First-principles data

cubic lanthanum oxide [Ia-3, No. 206], In(La) center, 8a site, CN = 6 (O), d_avg = 2.45 Å by r²SCAN with HSE06 band edges → most positive stable charge 2 e, lower end of the stable charge-state range -2 e
first intermediate in the aqueous cleavage of the W-O bond of WO2(OH)-OWO2OH (a cluster model of WO3) by H2O2 (keeping its O-O bond), 3 further explicit waters, etchant at 1 mol/L, a path on which the metal first binds the new group; at this point: with the bond whole and a new group other than water on the metal by ωB97M-V/SMD//B3LYP-D4 → Wiberg bond order (WBO) of the tungsten–oxygen bond to the leaving group 0.77